DFT results

According to HSEsol, Bi2Cu4Te3Se2 (space group R-3m) has a magnetic moment per atom of 0.0 μB/atom.